Computed values

trigonal Al₂B₄N₅As [No. 156] was studied in PBEsol+D3(BJ), where its electronic DOS in a window of about ±0.4 eV centered on the Fermi energy equals 0.152 states/eV per atom.

Within TPSS, Hf2MoWSi8 [C222] is found to have an electronic DOS in a window of about ±0.4 eV centered on the Fermi energy of 0.294 states/eV per atom.

orthorhombic TiWS₄ [No. 74] (external pressure of 20 GPa) was studied in PBEsol, where its electronic DOS in a window of about ±0.4 eV centered on the Fermi energy equals 0.432 states/eV per atom.

Within revPBE, trigonal Sn₆AgCuAu₄ [No. 156] (+1.5% [0001] uniaxial strain) is found to have an electronic DOS in a window of about ±0.4 eV centered on the Fermi energy of 0.338 states/eV per atom.

Pt6Si5 [P21/m] (-3% uniaxial strain along [010], other dimensions held) was studied in PBEsol, where its electronic DOS in a window of about ±0.4 eV centered on the Fermi energy equals 0.153 states/eV per atom, its total energy per atom referenced to zero strain equals 11.29 meV/atom and its tension-positive uniaxial stress equals -8.180 GPa.

Within rev-vdW-DF2, rhombohedral Hf₈C₅ [No. 166] (+2% biaxial strain parallel to (0001), zero out-of-plane strain) is found to have an electronic DOS in a window of about ±0.4 eV centered on the Fermi energy of 0.395 states/eV per atom.

Within r²SCAN+D3(BJ)-ATM, hexagonal Zr₃C₂N [No. 182] is found to have an electronic DOS in a window of about ±0.4 eV centered on the Fermi energy of 0.282 states/eV per atom.

orthorhombic ordered WGe₀.₅Si₁.₅ [No. 65] (-3% [100] uniaxial strain) was studied in PBEsol, where its electronic DOS in a window of about ±0.4 eV centered on the Fermi energy equals 0.178 states/eV per atom, its total energy per atom referenced to zero strain equals 15.03 meV/atom and its tension-positive uniaxial stress equals -11.78 GPa.

Within revPBE, monoclinic NiCo₂VSi₂ [No. 11] is found to have an electronic DOS in a window of about ±0.4 eV centered on the Fermi energy of 0.867 states/eV per atom.

Within PBEsol, monoclinic Ti₂NbHfO₈ [No. 6] (remark: doubtful) is found to have an electronic DOS in a window of about ±0.4 eV centered on the Fermi energy of 0.340 states/eV per atom and a spin polarization P close to the Fermi level of 33.11 %.

trigonal Ta₃WSe₄Te₄ [No. 156] (+1% [0001] uniaxial strain) was studied in LDA (remark: doubtful), where its electronic DOS in a window of about ±0.4 eV centered on the Fermi energy equals 0.596 states/eV per atom.

tetragonal MnNi [No. 123] was studied in PBEsol (remark: doubtful: the run may have ended in a false, metastable or unconverged electronic or spin state), where its electronic DOS in a window of about ±0.4 eV centered on the Fermi energy equals 0.963 states/eV per atom and its largest on-site spin moment equals 2.629 μB.

Within WC, Mo3Sb7 [Im-3m] (at 3 GPa) (remark: doubtful) is found to have an electronic DOS in a window of about ±0.4 eV centered on the Fermi energy of 0.714 states/eV per atom.

rhombohedral Mo₂Si₅C₇ [No. 160] (+2% biaxial strain parallel to (0001)) was studied in LAK, where its electronic DOS in a window of about ±0.4 eV centered on the Fermi energy equals 0.245 states/eV per atom.

Within PBE, tetragonal Zn₂MnLa [No. 123] (spin polarization neglected) is found to have an electronic DOS in a window of about ±0.4 eV centered on the Fermi energy of 1.480 states/eV per atom and an energy relative to the FM-initialized state of 1015 meV per Mn atom.

hexagonal WTaN₂ [No. 174] (in the unit cell of TaNbN₂) was studied in PBEsol, where its electronic DOS in a window of about ±0.4 eV centered on the Fermi energy equals 0.487 states/eV per atom.